Formula & Symmetry & Functional & Result \\
\hline
PbCu$_{7}$Mn$_{4}$AlGe$_{3}$Se$_{16}$ & P1 & r2SCAN meta-GGA & bulk modulus 57 GPa \\
AgOs$_{2}$S$_{2}$Cl & I4/mmm & r2SCAN meta-GGA & net magnetic moment 0.00 μB/atom \\
NiPd2Te2 & Ibam & r2SCAN meta-GGA & bulk modulus 97 GPa \\
PdCu$_{2}$Be$_{6}$ intermetallic & I4$_{1}$/amd & r2SCAN+rVV10 & net magnetic moment 0.00 μB/atom \\
Ba$_{3}$(O$_{2}$)$_{4}$ & Fmmm & r2SCAN meta-GGA & volume 16.7 Å³/atom \\
CuCo$_{2}$O$_{4}$H & P321 & r2SCAN+U & calculated band gap 1.89 eV \\
Ac$_{6}$WO$_{12}$ (actinium tungsten oxide) & R$\bar{3}$ & r2SCAN+rVV10 & density-of-states mass of the electrons 11.85 mₑ; density-of-states mass of the holes 13.56 mₑ; electrons' least distance to the next band, among the states near their edge 0.06 eV; electron mass in the lightest direction 6.78 mₑ; electron mass in the heaviest direction 7.83 mₑ; distance from the electrons' edge to the other spin's 0.00 eV \\
AcCoC2 & Amm2 & r2SCAN meta-GGA & formation energy -0.17 eV/atom \\